First-principles data

Calculations on a Hf substitutional on Nb (Hf$_{Nb}$) in double perovskite Ba$_2$ScNbO$_6$ (1 in 4) with r²SCAN yield a calculated widest gap near the Fermi level of 3.180 eV and a calculated gap between filled and empty levels of 0.000 eV.
Calculations on Mg3ZnO4 in C2/m with HSE06@PBE yield a calculated widest gap near the Fermi level of 5.209 eV and a calculated gap between filled and empty levels of 5.209 eV.
With PBE, we obtain for a neutral Co monovacancy (V$_{Co}$) in NbCoSn in I$\bar{4}$m2 (under -1.5% of biaxial strain in the (001) plane, 24-atom cell) a calculated widest gap near the Fermi level of 0.530 eV and a calculated gap between filled and empty levels of 0.000 eV.
In experiments on undoped ThO2 (Fm-3m), the band gap is 5.5 eV (approximate). Calculations on a F substitutional on O (F$_{O}$) in thorianite (ThO$_2$) (1 in 16) with rev-vdW-DF2 yield a calculated widest gap near the Fermi level of 4.189 eV and a calculated gap between filled and empty levels of 0.000 eV.
Calculations on a neutral O interstitial (O$_{i}$) in Sn$_2$GeSiO$_8$ in Cmm2 (48-atom cell) with PBEsol yield a calculated widest gap near the Fermi level of 1.589 eV and a calculated gap between filled and empty levels of 1.589 eV.
Calculations on an Al substitutional on Hg (Al$_{Hg}$) in CdHgPI in Pmm2 (25% Al) with PBE+D3(BJ) yield a calculated widest gap near the Fermi level of 0.858 eV and a calculated gap between filled and empty levels of 0.000 eV.
With HSE06@PBE, we obtain for a neutral Hf monovacancy (V$_{Hf}$) in HfZrO$_4$ in P$\bar{4}$m2 (24-atom cell) a calculated widest gap near the Fermi level of 3.186 eV, a calculated gap between filled and empty levels of 1.585 eV, a net spin moment of the cell of 4 μB and a largest spin moment on one atom of 0.419 μB.
With HSE06, we obtain for aluminate sodalite Ca$_4$Al$_6$O$_{12}$S a calculated widest gap near the Fermi level of 4.919 eV and a calculated gap between filled and empty levels of 4.919 eV.
With mBJ, we obtain for a Hg substitutional on Al (Hg$_{Al}$) (3-fold site) in Al$_2$NP in P3m1 (1 in 18) a calculated widest gap near the Fermi level of 0.278 eV and a calculated gap between filled and empty levels of 0.000 eV.
Calculations on InGa3Al2N6 in R3 with HSE06@PBE yield a calculated widest gap near the Fermi level of 3.224 eV and a calculated gap between filled and empty levels of 3.224 eV.
With HSE06@PBE, we obtain for Y$_2$SSe$_2$ in P$\bar{6}$m2 (under -1% of biaxial strain in the (0001) plane (on the ordered crystal's own axes)) a calculated widest gap near the Fermi level of 1.833 eV and a calculated gap between filled and empty levels of 1.833 eV.
Calculations on AlGaN$_2$ in P3m1 with HSEsol yield a calculated widest gap near the Fermi level of 3.988 eV and a calculated gap between filled and empty levels of 3.988 eV.
In experiments on Mg0.5Zn0.5O (alloy), the band gap is 4.5 eV (film). Calculations on Ga substituting for Zn in MgZnO2 in P-4m2 (1 in 8) with PBE yield a calculated widest gap near the Fermi level of 1.744 eV and a calculated gap between filled and empty levels of 0.000 eV.
With PBEsol, we obtain for a neutral Ca interstitial (Ca$_{i}$) in Sr$_4$CaCl$_{10}$ in Immm (30-atom cell) (remark: doubtful: the moment doesn't fit the electron count, so bands are partly filled on this k-mesh) a calculated widest gap near the Fermi level of 4.539 eV and a calculated gap between filled and empty levels of 0.000 eV.
Calculations on TaNbO$_5$ in C2/m with PBE0@PBE yield a calculated widest gap near the Fermi level of 4.342 eV and a calculated gap between filled and empty levels of 4.342 eV.
Experimentally, TiO2 (anatase, I41/amd) has a band gap of 3.2 eV. Calculations on TiO$_2$ in Fd$\bar{3}$m with r2SCANh yield a calculated widest gap near the Fermi level of 4.564 eV and a calculated gap between filled and empty levels of 4.564 eV.